DFT results

[r²SCAN+rVV10] Au2 Bi3 Sb1 [No. 148]: volumetric mass density = 11.68 g/cm³, energy relative to competing phases = 10 meV/atom, cohesive energy E_c = 3.02 eV per atom, D(E_F) = 0.44 per eV per atom
[r²SCAN0] Ba11 Ca1 O16 Sr4 [No. 139]: volumetric mass density = 5.70 g/cm³, energy relative to competing phases = 52 meV/atom
[DFT (r2SCAN)] Al15 Ir24 La8 Sn1 [No. 35]: volumetric mass density = 12.22 g/cm³, energy relative to competing phases = 66 meV/atom, cohesive energy E_c = 6.29 eV per atom, D(E_F) = 0.58 per eV per atom
[DFT (r2SCAN)] B4 Ir4 Mg1 [No. 86]: volumetric mass density = 12.44 g/cm³, energy relative to competing phases = 56 meV/atom, cohesive energy E_c = 6.42 eV per atom, D(E_F) = 0.44 per eV per atom
[DFT (r2SCAN)] Ba1 Ga2 Mg4 [No. 65]: volumetric mass density = 3.56 g/cm³, energy relative to competing phases = 21 meV/atom, cohesive energy E_c = 2.35 eV per atom, D(E_F) = 0.46 per eV per atom
[rev-vdW-DF2] Br1 Sb1 Zn1 [No. 63]: volumetric mass density = 4.87 g/cm³, energy relative to competing phases = 24 meV/atom
[DFT (r2SCAN)] PbNiF4 [P21/c]: volumetric mass density = 6.94 g/cm³, energy relative to competing phases = 11 meV/atom, cohesive energy E_c = 4.24 eV per atom
[DFT (r2SCAN)] Mg3In2O6 [Pmc21]: volumetric mass density = 5.49 g/cm³, energy relative to competing phases = 116 meV/atom, cohesive energy E_c = 4.80 eV per atom
[r²SCAN+rVV10] Cd2ZnSe3 [Cc]: volumetric mass density = 5.56 g/cm³, energy relative to competing phases = 5 meV/atom, cohesive energy E_c = 2.82 eV per atom
[DFT (r2SCAN)] Y2NiGaSn5 [Amm2]: volumetric mass density = 6.97 g/cm³, energy relative to competing phases = 44 meV/atom, cohesive energy E_c = 4.04 eV per atom, D(E_F) = 0.35 per eV per atom
[DFT (r2SCAN)] Be31CoO32 [Fmm2]: volumetric mass density = 3.04 g/cm³, energy relative to competing phases = 37 meV/atom, cohesive energy E_c = 6.22 eV per atom
[DFT (r2SCAN)] Sc4CoAs [P4/mcc]: volumetric mass density = 4.32 g/cm³, energy relative to competing phases = 105 meV/atom, cohesive energy E_c = 4.50 eV per atom, D(E_F) = 0.63 per eV per atom
[DFT (r2SCAN)] O5 Pa1 Sb1 [No. 64]: volumetric mass density = 7.36 g/cm³, energy relative to competing phases = 89 meV/atom, cohesive energy E_c = 5.92 eV per atom
[r²SCAN+U] K2MnO4 (potassium manganate) [No. 62]: volumetric mass density = 2.86 g/cm³, energy relative to competing phases = -5 meV/atom [measured: density = 2.8 g/cm³ (296 K)]
[DFT (r2SCAN)] Au1 K2 P1 [No. 63]: volumetric mass density = 4.54 g/cm³, energy relative to competing phases = -60 meV/atom, cohesive energy E_c = 2.73 eV per atom
[DFT (r2SCAN)] S2 Sc3 Si1 [No. 63]: volumetric mass density = 3.52 g/cm³, energy relative to competing phases = 9 meV/atom, cohesive energy E_c = 5.48 eV per atom, D(E_F) = 0.43 per eV per atom
[DFT (r2SCAN)] Al1 W2 [No. 164]: volumetric mass density = 14.13 g/cm³, energy relative to competing phases = 74 meV/atom, cohesive energy E_c = 6.55 eV per atom, D(E_F) = 0.49 per eV per atom
[r²SCAN+rVV10] Al1 Be1 Ta4 [No. 97]: volumetric mass density = 13.28 g/cm³, energy relative to competing phases = 56 meV/atom, cohesive energy E_c = 7.01 eV per atom, D(E_F) = 0.51 per eV per atom
[r²SCAN+rVV10] Ca3Pt2 [R-3]: volumetric mass density = 6.90 g/cm³, energy relative to competing phases = -24 meV/atom, cohesive energy E_c = 4.64 eV per atom, D(E_F) = 0.37 per eV per atom
[DFT (r2SCAN)] Co1 Fe1 Ga1 [No. 164]: volumetric mass density = 8.54 g/cm³, energy relative to competing phases = 75 meV/atom, cohesive energy E_c = 4.21 eV per atom, D(E_F) = 0.44 per eV per atom
[DFT (r2SCAN)] Be36 C36 N71 P1 [No. 42]: volumetric mass density = 2.15 g/cm³, energy relative to competing phases = 95 meV/atom, cohesive energy E_c = 5.75 eV per atom
[DFT (r2SCAN)] N5 Th1 Y4 [No. 87]: volumetric mass density = 7.16 g/cm³, energy relative to competing phases = 3 meV/atom, cohesive energy E_c = 6.55 eV per atom, D(E_F) = 0.15 per eV per atom
[DFT (r2SCAN)] Ga1 Ge2 Rh2 [No. 164]: volumetric mass density = 8.88 g/cm³, energy relative to competing phases = 80 meV/atom, cohesive energy E_c = 4.72 eV per atom, D(E_F) = 0.24 per eV per atom
[r²SCAN+rVV10] Al2 Bi1 Se4 [No. 126]: volumetric mass density = 5.09 g/cm³, energy relative to competing phases = -40 meV/atom, cohesive energy E_c = 3.83 eV per atom